Calculated properties

We ran PBEsol on ordered TiW0.5Mo0.5Co4 (P3m1) (remark: without LO-TO splitting) and found that its highest optical phonon frequency at Γ is 395 cm^-1.
We ran MACE-MPA-0 (machine-learned potential) on Sr2CaMgCl8 (Cmmm) (remark: without LO-TO splitting) and found that its highest optical phonon frequency at Γ is 241 cm^-1.
We ran PBEsol on CoNi5Si3 (I-4m2) (remark: without LO-TO splitting) and found that its highest optical phonon frequency at Γ is 421 cm^-1.
When C12H4Br4O2 (P21/c) is calculated with rVV10 (remark: without LO-TO splitting), the highest optical phonon frequency at Γ is 3139 cm^-1.
When OsAlO4 (P21/c) is calculated with MACE-MPA-0 (machine-learned potential) (remark: without LO-TO splitting), the highest optical phonon frequency at Γ is 681 cm^-1.
When Ba2SrMoO6 (Fm-3m) is calculated with PET-OMAD-S (machine-learned potential) (remark: without LO-TO splitting), the highest optical phonon frequency at Γ is 809 cm^-1.
We ran PET-MAD-S 1.6+D3(BJ) (machine-learned potential) on KNaBeGeBr6 (R3) (remark: without LO-TO splitting) and found that its highest optical phonon frequency at Γ is 629 cm^-1.
When Fe2Mn (Immm) is calculated with PBEsol (remark: not the ground state; doubtful; without LO-TO splitting), the highest optical phonon frequency at Γ is 285 cm^-1.
We ran MACE-MPA-0 (machine-learned potential) on Nb5Mn4Cu (P4/mmm) (remark: without LO-TO splitting) and found that its highest optical phonon frequency at Γ is 261 cm^-1.
We ran r²SCAN on CoPtNi2Ag4 (I4mm) (remark: without LO-TO splitting) and found that its highest optical phonon frequency at Γ is 215 cm^-1.
We ran PET-MAD-S 1.6 (machine-learned potential) on In4SeS4 (C2/m) (remark: without LO-TO splitting) and found that its highest optical phonon frequency at Γ is 256 cm^-1.
We ran MACE-MPA-0 (machine-learned potential) on TiCr2Pt9 (P4/mmm) (remark: without LO-TO splitting) and found that its highest optical phonon frequency at Γ is 210 cm^-1.